DFT results

Within r²SCAN+rVV10, CaGeN2 (I-42d) is found to have a formation energy per atom of -0.9 eV per atom.
Within r²SCAN+rVV10, YHfRh (P4/nmm) is found to have a formation energy per atom of -0.6 eV per atom.
Ag2HgSiSe2S2 (C2) was studied in r²SCAN+rVV10, where its formation energy per atom equals -0.4 eV per atom.
Ti3MnCo4 (Im-3m) was studied in r²SCAN, where its formation energy per atom equals -0.4 eV per atom.
Within r²SCAN, BaIrGa6 (P4/mmm) is found to have a formation energy per atom of -0.5 eV per atom.
Within r²SCAN+rVV10, Zn3In2Te6 (C2) is found to have a formation energy per atom of -0.5 eV per atom.
Within r²SCAN+U, Mg3FeO4 (C2/m) is found to have a formation energy per atom of -2.6 eV per atom.
Within r²SCAN, BaY2Te4 (Pnma) is found to have a formation energy per atom of -1.9 eV per atom.
Within r²SCAN, ScRu4Ga3 (Pmmm) is found to have a formation energy per atom of -0.4 eV per atom.
Within r²SCAN, YbBr2 (Pnnm) is found to have a formation energy per atom of -2.2 eV per atom.
Cu3ScSe3 (R-3) was studied in r²SCAN, where its formation energy per atom equals -0.8 eV per atom.
Within r²SCAN+U, W11MoO36 (Pmmm) is found to have a formation energy per atom of -2.1 eV per atom.
KNaMg2Si4O10F2 (C2/m) was studied in r²SCAN, where its formation energy per atom equals -3.1 eV per atom.
Ba3Sc4O9 (R-3) was studied in HSE06, where its formation energy per atom equals -3.4 eV per atom.
Within r²SCAN, Sn3Se4 (Pbam) is found to have a formation energy per atom of -0.4 eV per atom.
Within HSE06+D3, BiAsS3 (P21/c) is found to have a formation energy per atom of -0.3 eV per atom.
Within PBE0, Li2SiO3 (Cmc21) is found to have a formation energy per atom of -2.6 eV per atom. Measurements on Li2SiO3 (Cmc21) find a formation enthalpy of -1648.1 kJ/mol (298 K).
Within r²SCAN, Ti2V3C4 (C2/m) is found to have a formation energy per atom of -0.7 eV per atom.
Within HSE06, HgSnGeAsP (Pm) is found to have a formation energy per atom of 0.0 eV per atom.
Gd2RhIr (Fm-3m) was studied in r²SCAN, where its formation energy per atom equals -0.8 eV per atom.
KNa2Sb (Fm-3m) was studied in r²SCAN+rVV10, where its formation energy per atom equals -0.6 eV per atom.
CoTi4Se8 (C2/m) was studied in r²SCAN, where its formation energy per atom equals -1.2 eV per atom.
Ba3Si2As4 (C2/c) was studied in r²SCAN+rVV10, where its formation energy per atom equals -1.0 eV per atom.
AcVO4 (I41/amd) was studied in r²SCAN+rVV10, where its formation energy per atom equals -3.3 eV per atom.
Within r²SCAN+rVV10, Al2CS (I-42d) is found to have a formation energy per atom of -0.7 eV per atom.
Within r²SCAN, MnBe2 (P63/mmc) is found to have a formation energy per atom of -0.2 eV per atom.
Within r²SCAN, PbAl2O4 (Ama2) is found to have a formation energy per atom of -2.7 eV per atom.
HgGaSbTe (R3m) was studied in r²SCAN, where its formation energy per atom equals -0.2 eV per atom.
Within r²SCAN, HfTa3C2 (P-3m1) is found to have a formation energy per atom of -0.7 eV per atom.
YCu2Sb2 (P4/nmm) was studied in r²SCAN+rVV10, where its formation energy per atom equals -0.4 eV per atom.
Dy2MgSi2 (P4/mbm) was studied in r²SCAN, where its formation energy per atom equals -0.8 eV per atom.
HoNiCu4 (Cmmm) was studied in r²SCAN, where its formation energy per atom equals -0.2 eV per atom.